DFT results

| formula | symmetry | system | theory | isomer shift δ at the Gd site referred to a source embedded in SmPd3 [mm/s] | Gd Mössbauer quadrupole coupling constant e²qQ [mm/s] | principal EFG component V_zz at the Gd site [×10²¹ V/m²] | quadrupole asymmetry parameter for gadolinium |
|---|---|---|---|---|---|---|---|
| GdUIr2 | P21/m | 155Gd Mössbauer spectroscopy | r2SCAN | 0.19 | -0.83 | -1.89 | 0.28 |
| BaGdFe2O5 | Pmma | 155Gd Mössbauer spectrum | r2SCAN | 0.57 | 1.70 | 3.86 | 0.80 |
| KGd2CuSe4 | Cmcm | 155Gd Mössbauer spectroscopy | r2SCAN+rVV10 | 0.55 | 0.62 | 1.40 | 0.19 |
| GdHg3 | P63/mmc | 155Gd Mössbauer spectrum | r2SCAN | 0.58 | 1.49 | 3.39 | 0.00 |
| GdBi2O4I | P4/mmm | 155Gd Mössbauer spectroscopy | r2SCAN | 0.54 | -2.16 | -4.92 | 0.00 |
| Tl3GdBr6 | P21/c | 155Gd Mössbauer spectroscopy | r2SCAN+rVV10 | 0.52 | 0.69 | 1.58 | 0.74 |
| GdNi2Ga3 | P6/mmm | 155Gd Mössbauer spectrum | r2SCAN | 0.50 | 5.59 | 12.7 | 0.01 |
| KGdP2O7·2H2O | P21/c | 155Gd Mössbauer spectroscopy | r2SCAN | 0.57 | 3.27 | 7.43 | 0.32 |
| Gd3Mg2Sb3O14 | R-3m | 155Gd Mössbauer spectroscopy | r2SCAN | 0.57 | -6.45 | -14.7 | 0.69 |
| GdFe2Si2 | I4/mmm | 155Gd Mössbauer spectroscopy | r2SCAN | 0.50 | -1.24 | -2.81 | 0.00 |
| GdFeON | Pca21 | 155Gd Mössbauer spectroscopy | r2SCAN | 0.47 | -6.81 | -15.5 | 0.53 |
| GdRuCu | Imma | 155Gd Mössbauer spectroscopy | r2SCAN | 0.11 | -0.87 | -1.99 | 0.57 |
| GdMo2Al4 | I4/mmm | 155Gd Mössbauer spectrum | r2SCAN | 0.44 | 1.43 | 3.25 | 0.00 |
| GdAuZn2 | Cmcm | 155Gd Mössbauer spectroscopy | r2SCAN | 0.42 | 3.81 | 8.67 | 0.13 |
| GdCo2SiC | Cmcm | 155Gd Mössbauer spectrum | r2SCAN | 0.47 | -3.14 | -7.13 | 0.57 |
| Gd2Mo2C3 | C2/m | 155Gd Mössbauer spectroscopy | r2SCAN | 0.44 | -3.89 | -8.85 | 0.55 |
| GdPSe2S2 | P-1 | 155Gd Mössbauer spectroscopy | r2SCAN+rVV10 | 0.56 | -3.33 | -7.57 | 0.77 |
| Gd3Pt2In3 | P-62m | 155Gd Mössbauer spectrum | r2SCAN | 0.35 | 5.18 | 11.8 | 0.14 |
| Ba4GdPd3O12 | C2/m | 155Gd Mössbauer spectrum | r2SCAN | 0.41 | -1.40 | -3.18 | 0.17 |
| Gd3WO6(BO3) | P63 | 155Gd Mössbauer spectroscopy | r2SCAN | 0.58 | -6.70 | -15.2 | 0.31 |
| LaGd(PO4)2 | I-4m2 | 155Gd Mössbauer spectroscopy | r2SCAN | 0.64 | -4.89 | -11.1 | 0.00 |
| gadolinium orthoferrite (GdFeO3) | - | 155Gd Mössbauer spectroscopy | r2SCAN | 0.54 | -6.22 | -14.1 | 0.22 |
| NaGd(NH2)4 | C2/c | 155Gd Mössbauer spectroscopy | r2SCAN | 0.40 | -2.86 | -6.49 | 0.95 |
| LaGdH2I4 | P-6m2 | 155Gd Mössbauer spectrum | r2SCAN+rVV10 | 0.65 | 2.62 | 5.94 | 0.00 |